formula & symmetry & case & functional & theoretical maximum gap around the Fermi energy [eV] & theoretical energy of the lowest unoccupied state relative to the highest occupied state [eV] \\
\hline
K2NaCoN6O12 & Fm-3 & neutral N vacancy, 44-atom cell & r2SCAN meta-GGA & 1.663 & 1.663 \\